Simulation summary

## Sn9Si7 (space group Cm), +3.6% biaxial strain in the (001) plane, other dimensions held
MACE-MPA-0+D3(BJ) (machine-learned potential) results
energy relative to the unstrained cell: 27.09 meV/atom
mean in-plane stress, positive in tension: 3.862 GPa

## ordered Ga0.6Al0.4As0.8Sb0.2 (space group R3m, no. 160), +1.6% biaxial strain in the (0001) plane
SevenNet-l3i5 (machine-learned potential) results
energy relative to the unstrained cell: 4.535 meV/atom
mean in-plane stress, positive in tension: 1.784 GPa

## HfSSe, nanosheet, +2.4% biaxial strain in its plane
DFT-PBEsol results
energy relative to the unstrained cell: 11.97 meV/atom
mean in-plane stress, positive in tension: 2.034 N/m

## La2Ti2O7 (space group Cmc21), +4.5% shear strain between [001] and [100]
DFT-PBE results
energy relative to the unstrained cell: 8.379 meV/atom
shear stress: 4.572 GPa

## LiLa2RuO6 (space group P21/c), +1.5% biaxial strain in the (100) plane
PET-OMat-S (machine-learned potential) results
remark: not the ground state
energy relative to the unstrained cell: 3.097 meV/atom
mean in-plane stress, positive in tension: 2.592 GPa

## ordered GaTe0.5Se0.5, nanosheet, -1% uniaxial strain in its plane, at right angles to a shortest lattice vector
DFT-PBEsol results
energy relative to the unstrained cell: 0.753 meV/atom
uniaxial stress, positive in tension: -0.646 N/m

## ordered GaP0.5Sb0.5 (space group P-4m2, no. 115), +3% biaxial strain in the (001) plane
DFT (r2SCAN) results
energy relative to the unstrained cell: 14.39 meV/atom
mean in-plane stress, positive in tension: 3.093 GPa

## Fe4GeSi3 (space group R3), +3% biaxial strain in the (0001) plane
DFT-PBE results
energy relative to the unstrained cell: 25.42 meV/atom
mean in-plane stress, positive in tension: 11.11 GPa